Simulation summary

r2SCAN meta-GGA predicts that TiCu3 (Pmmn) (under uniaxial strain of -3% in the [010] direction, other dimensions fixed) has a mean distance to the nearest neighbour of 2.498 Å, a shortest distance from Ti to its first shell of neighbours of 2.533 Å and a longest distance from Ti to its first shell of neighbours of 2.618 Å.
MGGAC predicts that ScSbS2 (P1) has a hole mass (harmonic mean over directions) of 0.475 m_e.
PET-OMat-S (machine-learned potential) predicts that LuAgSe2 (P2/m) has a formation energy of -1.18 eV/atom.
MACE-MPA-0 (machine-learned potential) gives BaIr2Ru (R3m) a volume of 24.0 Å³/atom.
DFT (PBEsol) predicts that Cd7HgS8 (P3m1) (remark: doubtful) has a mean electronic relative permittivity of 6.849, a mean lattice thermal conductivity at 300 K of 4.546 W/(m K), a lattice thermal conductivity across the c axis at 300 K of 5.427 W/(m K), a lattice thermal conductivity along the c axis at 300 K of 2.785 W/(m K), a mean lattice thermal conductivity at 300 K with a single isotope of each element of 4.705 W/(m K) and a long-wavelength refractive index (mean over directions) of 2.617.
GFN1-xTB (tight binding) predicts that Ge7Sn3 (Imm2) has a lowest optical phonon at the zone centre (negative if imaginary) of 30.07 cm⁻¹.
r2SCAN meta-GGA gives Rb2MgSnSe4 (I-4) (remark: without LO-TO splitting) a highest zone-center phonon of 298 cm-1.
HSE06 hybrid DFT predicts that Hf4CN (I-4m2) has a density of states within about 0.2 eV of the Fermi level of 0.297 states/eV per atom.